DFT results

## AgAlO2 (space group P63/mmc), As substituting for Al, 1 in 8
DFT (r2SCAN) results
substitution energy: 7.57 eV

## YNi4GaAl2 (space group R-3m, No. 166)
DFT-PBEsol results
density of states within about 0.2 eV of the Fermi level: 0.429 states/eV per atom
shear modulus (Hill average): 59.08 GPa
Young's modulus (Hill average): 153.6 GPa
elastic constant C11: 235.1 GPa
elastic constant C12: 107.3 GPa
elastic constant C13: 84.06 GPa

## InGeGaTe3 (11-20) surface (space group P3m1, No. 156), 4.2 Å slab
hybrid DFT (HSE06) results
calculated smallest direct gap: 1.089 eV

## Pb3Sn2Se2Te3 (100) surface (space group C2/m, No. 12), 19.1 Å slab
SCAN results
remark: doubtful: it includes the strain energy of another functional's geometry
surface energy: 0.35 J/m²

## Ta3Nb3Pt2 (space group R32)
r2SCAN+SOC results
remark: doubtful: it includes the strain energy of another functional's geometry
formation energy: -0.47 eV per atom

## SrAg2GaS4 (100) surface (space group I-42m, No. 121), 6.7 Å slab
MACE-MPA-0 (machine-learned potential) results
surface energy: 0.24 J/m²

## Pb4CdS5 (110) surface (space group I4, No. 79), 19.4 Å slab
DFT-PBEsol results
ionization energy: 4.42 eV

## Ag3TeSe3Br (space group R3m, No. 160), nitrogen on the selenium site, substituted fraction x = 1/12
vdW-DF-C09 results
remark: doubtful: it includes the strain energy of another functional's geometry
substitution energy: 1.75 eV

## K2CdGeSe4 (100) surface (space group I-42m, No. 121), 4.0 Å slab
DFT-PBEsol results
surface energy: 0.24 J/m²

## Cd2Zn3S2Te3 (space group Cm, No. 8), gallium on the cadmium site (next to 4 Te), substituted fraction x = 1/6
PBEsol+D3(BJ) results
remark: doubtful
net spin moment of the cell: 0.225 μB
largest spin moment on one atom: 0.033 μB

## beta-Y2Si2O7, lead on the silicon site, substituted fraction x = 1/6
hybrid DFT (HSE06) results
substitution energy: 8.32 eV

## FeCo3Ni8 (10-10) surface (space group P-31m, No. 162), 3.7 Å slab
HSEsol results
calculated band gap: 0.00 eV

## cation-ordered rock-salt Li3NbO4, aluminum on the niobium site, substituted fraction x = 1/4
hybrid DFT (HSE06) results
lattice constant a: 8.341 Å
mean distance from the doped site to its 3 nearest neighbours: 1.878 Å
change in volume per atom: -1.680 %

## Sr2PdGe2 (space group C2/m, No. 12), neutral strontium vacancy defect (11-fold site), cell size N_atoms = 30
DFT (r2SCAN) results
density of states within about 0.4 eV of the Fermi level: 0.491 states/eV per atom

## ordered In0.75Ga0.25As (11-20) surface (space group P3m1, No. 156), 6.3 Å slab
DFT (r2SCAN) results
surface energy: 0.54 J/m²

## ZrSnS2Te2, P substituting for S (next to 2 Sn and 1 Zr) in a sheet, 1 in 12
SOGGA results
substitution energy: 1.67 eV